Computed values

- ScPtGe (Pnma): r²SCAN energy change ΔE on giving off solid Sc 2.51 eV per atom